r2SCAN+rVV10 gives Sr$_{2}$Ca$_{5}$Cd$_{2}$Se$_{3}$S$_{6}$ (space group #164) a magnetization M of 0.00 μ_B/atom. r2SCAN predicts that Co$_{18}$Ni$_{14}$IrCu$_{11}$ (space group #166) has a formation energy per atom of 0.01 eV/atom. r2SCAN+U+rVV10 predicts that the (001) surface of CaCuMg14O16 (space group Pmmm) has a surface energy γ of 1.00 J m-2. the study of adsorption in HSE06+D4 (starting from r2SCAN's structures) gives the (110) surface plane of lead tetroxide (Pb$_{3}$O$_{4}$) (space group #135) a HSE06-D4 adsorption energy of OH of 1.78 eV.